DFT results

[HSE06 hybrid DFT] tetragonal MnNb2Si2(1 0 0) slab (P4/mbm, #127), 9.5 Å film (remark: not the ground state; doubtful): magnetic moment = 0.63 Bohr magnetons per atom
[r2SCAN+rVV10] tetragonal MnCuCs2Cl6 (I4/mmm, #139): magnetic moment = 0.40 Bohr magnetons per atom